Simulation summary

r2SCAN+rVV10 gives amorphous B53Si41P6 oxide (remark: a learned potential made the glass; the cells have voids) a speed of sound (longitudinal) of 4.59 km/s and a transverse sound speed c_T of 2.76 km/s.
r2SCAN+rVV10 predicts that melt-quenched amorphous AlCaBSiOx (Al:Ca:B:Si = 61:17:14:8) (remark: a learned potential made the glass) has a speed of sound (longitudinal) of 6.66 km/s and a transverse sound speed c_T of 3.66 km/s.
r2SCAN+rVV10 gives amorphous Si50B35P15 oxide (remark: a learned potential made the glass) a speed of sound (longitudinal) of 4.88 km/s and a transverse sound speed c_T of 2.95 km/s.
r2SCAN+rVV10 gives melt-quenched amorphous Si-B-Ca-O-N (cation ratio Si:B:Ca = 78:14:8, N/(N+O) = 0.78) (remark: a learned potential made the glass) a speed of sound (longitudinal) of 8.98 km/s and a transverse sound speed c_T of 5.13 km/s.
r2SCAN+rVV10 predicts that melt-quenched amorphous SiLaBOx (Si:La:B = 60:21:19) (remark: a learned potential made the glass) has a speed of sound (longitudinal) of 4.65 km/s and a transverse sound speed c_T of 2.53 km/s.
r2SCAN+rVV10 predicts that melt-quenched amorphous Si-B-Al-O-N (cation ratio Si:B:Al = 60:22:18, N/(N+O) = 0.41) (remark: a learned potential made the glass) has a speed of sound (longitudinal) of 7.89 km/s and a transverse sound speed c_T of 4.50 km/s.
r2SCAN+rVV10 predicts that melt-quenched amorphous Al-Mg-Si-B-O-N (cation ratio Al:Mg:Si:B = 43:23:18:16, N/(N+O) = 0.47) (remark: a learned potential made the glass) has a speed of sound (longitudinal) of 8.20 km/s and a transverse sound speed c_T of 4.53 km/s.
r2SCAN+rVV10 gives melt-quenched amorphous SiBOx (Si:B = 75:25) (remark: a learned potential made the glass; the cells have voids) a speed of sound (longitudinal) of 5.34 km/s and a transverse sound speed c_T of 3.17 km/s.
r2SCAN+rVV10 predicts that amorphous Si50B22Li18Al10 oxide (remark: a learned potential made the glass) has a speed of sound (longitudinal) of 5.48 km/s and a transverse sound speed c_T of 3.16 km/s.
r2SCAN+rVV10 gives melt-quenched amorphous SiBZnAlOx (Si:B:Zn:Al = 50:22:18:10) (remark: a learned potential made the glass; the cells have voids) a speed of sound (longitudinal) of 5.10 km/s and a transverse sound speed c_T of 2.95 km/s.